formula	space group	system	functional	theoretical bandgap energy [eV]
BiLuO4	C2/c	-	LDA	0.72
AgPd	Pmma	-	HSE06	0.00
InTlSr2Cl6	R3	-	evGW0@r2SCAN	6.16
PbHgCuAgSe4	I-4	-	PBEsol	0.00
PbSnSi2O8	Cmmm	constrained to the SnGeSi2O8 lattice	sX-LDA	4.05
YLaO2	R-3m	pressurized to 1.5 GPa	HSE06	0.00
K2SnH6	Fm-3m	-	HSE06	2.23
Pt2Al3	I4/mmm	on the lattice of Ru2Al3	HSE06	0.00